Simulation summary

the reaction Ni(CH2CHCH2)(Cp)* → Ni(Cp)* + CH2CHCH2* on Ni-terminated δ-Ni2Si(100) (axes b < a < c) precovered with 2.9 N(CH3)2 per nm², 1.05 nm² cell by harmonic transition-state theory on optB88-vdW//rev-vdW-DF2 (remark: the same calculation in rev-vdW-DF2 missed its lab check on clean surfaces' barriers; the surface itself rearranges; the layer rearranges into a higher form than its reference, and a lower one may exist; may be too fast, as any rise to the separated fragments isn't counted) => log10 γ (reaction probability per gas-phase collision with the surface, no blocking by the layer, 300 °C) -0.7
reaction Si₃H₈* → SiH₃SiH₂* + SiH₃* on Si-terminated C54-TiSi₂(111) precovered with 15.4 F per nm², 1.36 nm² cell by harmonic transition-state theory on optB88-vdW//rev-vdW-DF2 (remark: the same calculation in rev-vdW-DF2 missed its lab check on clean surfaces' barriers; the layer has a lower arrangement that the search missed; the surface itself rearranges; counts from the reactant's rearranged layer; the top may be too high, as its layer is in a higher form than the reactant's; may include a further rebuilding of the surface; only an estimate, as no saddle converged) => log10 γ (reaction probability per gas-phase collision with the surface, no blocking by the layer, 300 °C) -28.6
the reaction Si2Cl6* → SiCl2SiCl3* + Cl* on Co/Si-terminated CoSi(100) precovered with 6.8 Cl per nm², 1.17 nm² cell by harmonic transition-state theory on RPBE//rev-vdW-DF2 (remark: may be too fast, as any rise to the separated fragments isn't counted) => log10 γ (reaction probability per gas-phase collision with the surface, no blocking by the layer, 300 °C) -44.9
reaction Rh(C2H4)2(acac)* → Rh(C2H4)2* + acac* on Rh(211) precovered with 1.7 acac per nm², 1.78 nm² cell, acac: acetylacetonate by harmonic transition-state theory on optB88-vdW//rev-vdW-DF2 (remark: the same calculation in rev-vdW-DF2 missed its lab check on clean surfaces' barriers; a lower path may have been missed; any barrier to entering the layer is left out; DFT didn't follow the whole path; may be too fast, as any rise to the separated fragments isn't counted) => log10 γ (reaction probability per gas-phase collision with the surface, no blocking by the layer, 300 °C) 0.0
the reaction Ru(chd)(CO)3* → Ru(cyclo[CH2CHCHCHCHCH])(CO)3* + H* on Ru(10-15) precovered with 5.9 O per nm², 1.69 nm² cell, chd: 1,3-cyclohexadiene by harmonic transition-state theory on rev-vdW-DF2 (remark: this method missed its lab check on clean surfaces' barriers; the layer rearranges into a higher form than its reference, and a lower one may exist; the search may have missed a lower arrangement of the layer; may be too fast, as any rise to the separated fragments isn't counted) => log10 γ (reaction probability per gas-phase collision with the surface, no blocking by the layer, 300 °C) 0.0
SiH(CH₃)₃* → SiH(CH₃)₂* + CH₃* step on acac-precovered Ir(111) (3.1 acac nm⁻²), 1.61 nm² cell, acac: acetylacetonate by harmonic transition-state theory on RPBE//rev-vdW-DF2 (remark: the layer has a lower arrangement that the search missed; the layer rearranges into a lower form than its reference; the search may have missed a lower arrangement of the layer; the barrier may be too low, as DFT didn't follow the whole path; may be too fast, as any rise to the separated fragments isn't counted) => log10 γ (reaction probability per gas-phase collision with the surface, no blocking by the layer, 300 °C) -38.0
SiCl₄* → SiCl₃* + Cl* on Ru/Si-terminated CsCl-type RuSi(110) with 12.3 O/nm² preadsorbed, 0.97 nm² cell by harmonic transition-state theory on optB88-vdW//rev-vdW-DF2 (remark: the same calculation in rev-vdW-DF2 missed its lab check on clean surfaces' barriers; the layer has a lower arrangement that the search missed; the surface itself rearranges; counts from the reactant's rearranged layer; the search may have missed a lower arrangement of the layer; may include a further rebuilding of the surface; only an estimate, as no saddle converged; may be too fast, as any rise to the separated fragments isn't counted; DFT didn't follow the whole path) => log10 γ (reaction probability per gas-phase collision with the surface, no blocking by the layer, 300 °C) -16.5
the reaction Ta(CH3)3Cl2* → Ta(CH3)2Cl2* + CH3* on Si-terminated TaSi2(10-12) precovered with 11.8 Si per nm², 1.53 nm² cell by harmonic transition-state theory on RPBE//rev-vdW-DF2 (remark: the surface itself rearranges; no saddle, as the path falls straight to the products; may be too fast, as any rise to the separated fragments isn't counted; further bonds break past the saddle) => log₁₀ of the surface reaction probability per collision from the gas phase at 300 °C -14.0
reaction Cu(P(CH3)3)(Cp)* → Cu(cyclo[CCHCHCHCH])(P(CH3)3)* + H* on Al-terminated θ-CuAl2(001) precovered with 21.9 Cu per nm², 1.83 nm² cell by harmonic transition-state theory on optB88-vdW//rev-vdW-DF2 (remark: the same calculation in rev-vdW-DF2 missed its lab check on clean surfaces' barriers; the layer has a lower arrangement that the search missed; the surface itself rearranges; the layer is metastable; may be too fast, as any rise to the separated fragments isn't counted) => log₁₀ of the surface reaction probability per collision from the gas phase at 300 °C 0.0
the reaction Al(CH3)3* → Al(CH3)2* + CH3* on Al-terminated Al3Ta(110) precovered with 8.6 CH3O per nm², 1.4 nm² cell by harmonic transition-state theory on rev-vdW-DF2 (remark: this method missed its lab check on clean surfaces' barriers; the layer has a lower arrangement that the search missed; the saddle has no imaginary mode on a rigid slab; the surface itself rearranges; the layer rearranges into a higher form than its reference, and a lower one may exist; getting through the layer probably has a higher barrier) => log10 γ (reaction probability per gas-phase collision with the surface, no blocking by the layer, 300 °C) -23.8
Si₂H₆* → SiH₃SiH₂* + H* on Ni/Si-terminated NiSi(111) with 1.9 EtCp/nm² preadsorbed, 1.54 nm² cell by harmonic transition-state theory on rev-vdW-DF2 (remark: this method missed its lab check on clean surfaces' barriers; any barrier to entering the layer is left out) => log10 γ (reaction probability per gas-phase collision with the surface, no blocking by the layer, 300 °C) -0.5
reaction Mo((CH3)3CN)2Cl2* → Mo(CH3C(CH2)(CH3)N)((CH3)3CN)Cl2* + H* on Mo(110) precovered with 9.1 CO per nm², 1.75 nm² cell by harmonic transition-state theory on r2SCAN+rVV10//rev-vdW-DF2 (remark: the same calculation in rev-vdW-DF2 missed its lab check on clean surfaces' barriers; the surface itself rearranges; the layer rearranges into a higher form than its reference, and a lower one may exist; any barrier to entering the layer is left out; may be too fast, as any rise to the separated fragments isn't counted) => log10 γ (reaction probability per gas-phase collision with the surface, no blocking by the layer, 300 °C) 0.0